Calculated properties

* ZnGd (space group Pm-3m, cubic): GGA-PBE total magnetic moment per atom 3.77 Bohr magnetons per atom [experimental value: saturation moment per atom = 3.75 μB (printed per Gd atom)]
* IrCo2NiGe2 (space group P-4m2), on the lattice of IrPd2NiGe2: GGA-PBE total magnetic moment per atom 0.50 Bohr magnetons per atom
* magnetite (Fe3O4), P = 8 GPa: WC total magnetic moment per atom 0.56 Bohr magnetons per atom [experimental value: Fe3O4 (Fd-3m) at ambient pressure: saturation moment per atom = 0.586 μB (approximate)]
* VNiSi (space group F-43m), +1.12% shear strain between [001] and [110]: GGA-PBE total magnetic moment per atom 0.31 Bohr magnetons per atom